Task: estimate the r2SCAN molecular dynamics result for the recoil ejection of SiHO from the surface of Si0.5Ge0.5(100)-(2×1), with one H on each dimer atom, then modified (added O: 1.6 per nm²) (kick along the outward normal to the group SiHO as a whole with ligands that it shared with its neighbours, which has 2 Si-Ge and 1 O-Si bonds to the surface and whose Si lies 1.36 Å below the highest atom, 1.22 nm² cell at 0 K, one trajectory after a recoil of 10.34 eV).
Answer: kinetic energy of the SiHO along the normal (at 93.61 fs) 1.35 eV and kinetic energy of the SiHO along the normal (at 115.81 fs) 1.11 eV